Calculated properties

CHf3N3Zr [Pm-3m], O substituting for N, 1 out of 12 / DFT-r2SCAN / substitution energy -1.3 eV
Zr5AlPb2 [C2/c], Sn substituting for Al, 1 in 4 / r²SCAN+SOC (remark: doubtful: it includes the strain energy of another functional's geometry) / substitution energy -0.3 eV
BaCuScTe3 [Cmcm], Pb substituting for Ba, 1 out of 6 / DFT-HSE06 (remark: doubtful: it includes the strain energy of another functional's geometry) / substitution energy 3.6 eV
AsBe2P3Si2 [C2], Sb substituting for As, 1 out of 6 / DFT-r2SCAN / substitution energy 1.1 eV
MgNi4Ti [F-43m], Cu substituting for Ni, 1 out of 16 / DFT-HSE06 / substitution energy 0.4 eV
barium silicide (BaSi2) [P4_332], Pb substituting for Si, 1 out of 32 / SevenNet-l3i5 (machine-learned potential) / substitution energy 0.2 eV
CGe4 [P-1], In substituting for Ge (site 4 of 4), 1 out of 24 / SG4 (remark: doubtful: it includes the strain energy of another functional's geometry) / substitution energy 1.0 eV
AgAu15In4 [P4/mmm], Zn substituting for In (site 2 of 2), 1 out of 8 / MACE-MPA-0 (machine-learned potential) / substitution energy 0.0 eV
wolframite-type scandium orthotantalate [P2/c], Pt substituting for Sc, 1 out of 4 / DFT-PBEsol / substitution energy 9.6 eV
Co2Cu5Pt [Cmmm], Zn substituting for Co (next to 2 Co and 10 Cu), 1 out of 8 / DFT-PBEsol (remark: doubtful) / substitution energy -1.0 eV
Al5As7Ga3Sb [Cm], Hg substituting for Ga (site 2 of 3), 1 out of 6 / r²SCAN+D3(BJ) / substitution energy 1.8 eV
Ir4InSe8 [I-4m2], Rh substituting for Ir, 1 in 8 / OFR2 (remark: doubtful: it includes the strain energy of another functional's geometry) / substitution energy -0.4 eV
Ge4TaZr5 [P4/m], In substituting for Ge, 1 out of 12 / PET-MAD-S 1.6 (machine-learned potential) / substitution energy 1.6 eV
Sc2Ni4GaGe3 [P-4m2], Cd substituting for Ga, 1 in 4 / DFT-HSE06 / substitution energy 1.5 eV
cubic perovskite BaMoO3 [Pm-3m], Sc substituting for Mo, 1 out of 8 / DFT-PBEsol (remark: doubtful) / substitution energy -4.3 eV
Al3Ga3N5P [Cm], O substituting for N (site 1 of 5), 1 out of 15 / DFT-r2SCAN / substitution energy -0.8 eV
Al5InP4Sb2 [P1], As substituting for P (site 2 of 4), 1 out of 12 / DFT-HSE06 (remark: doubtful: it includes the strain energy of another functional's geometry) / substitution energy 0.0 eV
Al4W [Cm], Mo substituting for W (10-fold site), 1 out of 6 / PET-OMat-S (machine-learned potential) / substitution energy -0.5 eV
L10 manganese aluminum, Ga substituting for Al, 1 out of 16 / r²SCAN+rVV10 (remark: doubtful: it includes the strain energy of another functional's geometry) / substitution energy 0.2 eV
BBaF2GaO3 [P6_3/m], Cd substituting for Ga, 1 out of 6 / SevenNet-l3i5 (machine-learned potential) / substitution energy 3.5 eV
PtSe4Sn [P-3m1], W substituting for Sn, 1 out of 4 / r²SCAN+rVV10 / substitution energy 0.8 eV
BiCoLa2Zn [P4/mmm], Mg substituting for Zn, 1 out of 6 / DFT-HSE06 (remark: doubtful: the cells may differ in a second way, such as a distortion that only some of them made, so their differences needn't come from the stated change) / substitution energy -0.1 eV
Li8Pb3 [C2/m], Ge substituting for Pb (14-fold site), 1 out of 9 / MACE-MPA-0 (machine-learned potential) / substitution energy 0.0 eV
Cl3FK2V [Immm], Br substituting for Cl (next to 1 V), 1 out of 15 / r²SCAN+D3(BJ)-ATM (remark: not the ground state; doubtful: it includes the strain energy of another functional's geometry) / substitution energy 0.4 eV